- ordered Hf<sub>0.5</sub>Zr<sub>0.5</sub>O<sub>2</sub> (I4<sub>1</sub>/a): SevenNet-l3i5 (machine-learned potential) ΔH<sub>f</sub> -3.40 eV/atom
- ZnInAlO<sub>4</sub> (Imma), substitutional Cd impurity at the In site, sublattice concentration 1/4: GGA-PBEsol ΔE<sub>sub</sub> 2.85 eV
- Cs<sub>3</sub>TlSn<sub>2</sub>Cl<sub>12</sub> (P-4m2): LDA CBM effective mass 0.53 m₀
- bcc Mo: revPBE N(E) within ~0.2 eV of E<sub>F</sub> 0.616 states/eV per atom, mean carrier speed at the Fermi energy 8.096 10⁵ m/s
- PbGeSi<sub>14</sub> (P-42m), substitutional In impurity at the Si site (site 5 of 5), sublattice concentration 1/28: GGA-PBE calculated E<sub>LUMO</sub> − E<sub>HOMO</sub> 0.000 eV
- (010)-oriented ordered Hf<sub>0.5</sub>Zr<sub>0.5</sub>Si<sub>2</sub> surface (Amm2), 7.4 Å thick film: GGA-PBE specific surface energy 1.90 J m⁻²
- BN, free-standing 2D crystal: GGA-PBE conduction band minimum below the vacuum level 1.16 eV
- otavite (CdCO<sub>3</sub>) (R-3c): HSE06@PBE calculated bandgap energy 4.67 eV
- ordered MgSn<sub>0.5</sub>Ge<sub>0.5</sub>N<sub>2</sub> (Pc): GGA-PBEsol mean atomic volume 12.8 Å³ per atom
- HfTa2C3 (Immm), (010) surface, 9.0 Å film: optB88-vdW E<sub>vac</sub> − E<sub>F</sub> 3.66 eV
- Co<sub>3</sub>Pd (Pmm2), substitutional Ni impurity at the Pd site, sublattice concentration 1/8: PET-OMat-S (machine-learned potential) ΔE<sub>sub</sub> -0.21 eV
- TaNbCN (P3m1), (11-20) surface, 9.0 Å film: GGA-PBE mean nearest-neighbour (NN) spacing 2.146 Å, slab thickness d between the centres of the outermost atoms 7.328 Å, closest atom–atom distance 2.016 Å
- YTlBr4 (Cmmm), (010) surface, 10.5 Å film: GGA-PBE E<sub>vac</sub> − E<sub>VBM</sub> 6.55 eV
- (10-10)-oriented hcp Hf surface, 8.2 Å thick film: GGA-PBE E<sub>vac</sub> − E<sub>F</sub> 3.93 eV [experiment: Hf (hcp, P63/mmc): work function 3.9 eV (photoemission)]
- MgCdSn2O6 (R3): RPBE calculated widest band gap in the vicinity of the Fermi level 1.848 eV, calculated E<sub>LUMO</sub> − E<sub>HOMO</sub> 1.848 eV
- Hf<sub>2</sub>Zr<sub>2</sub>CN<sub>3</sub> (R3m), substitutional O impurity at the N site (next to 6 Zr), sublattice concentration 1/12: r2SCAN+rVV10 N(E) within ~0.4 eV of E<sub>F</sub> 0.258 states/eV per atom
- (11-20)-oriented PbGeCSi surface (P3m1), 7.6 Å thick film: PET-OMat-S (machine-learned potential) specific surface energy 0.71 J m⁻²
- (010)-oriented ZnCd<sub>2</sub>Hg<sub>3</sub>S<sub>3</sub>Te<sub>3</sub> surface (Cm), 13.0 Å thick film: r²SCAN E<sub>vac</sub> − E<sub>VBM</sub> 5.53 eV
- SnPtSe<sub>4</sub> (P-3m1), substitutional Cr impurity at the Pt site, sublattice concentration 1/4: HSE net magnetic moment of the simulation cell (spin only) 2.663 μB, max. atomic spin moment m<sub>s</sub> 3.078 μB
- MoN (P63/mmc), neutral Mo vacancy (site 2 of 2), 32-atom cell: LDA N(E) within ~0.4 eV of E<sub>F</sub> 0.399 states/eV per atom
- Sr<sub>2</sub>FeO<sub>4</sub>, thin (001)-oriented layer, film thickness ~12 Å, plane indexed on the ordered lattice: GGA-PBE lattice parameter a 3.868 Å, mean nearest-neighbour (NN) spacing 2.109 Å, thickness between the outermost atoms 10.10 Å
- Y<sub>2</sub>ScSb<sub>3</sub> (Immm): GGA-PBE density 5.720 g cm⁻³, mean nearest-neighbour (NN) spacing 3.019 Å, lattice parameter a 4.315 Å, unit-cell parameter b 6.123 Å, lattice constant c 12.92 Å, average nearest-neighbor distance around Y (CN = 6) 3.079 Å
- Mg<sub>12</sub>Zn<sub>4</sub>Te<sub>15</sub>I (R3m): HSE calculated widest band gap in the vicinity of the Fermi level 2.461 eV, max. atomic spin moment m<sub>s</sub> 0.056 μB
- MgCr<sub>2</sub>O<sub>4</sub> (I4<sub>1</sub>/amd), neutral O vacancy, 28-atom host supercell: GGA-PBE net magnetic moment of the simulation cell (spin only) 0.000 μB, max. atomic spin moment m<sub>s</sub> 3.179 μB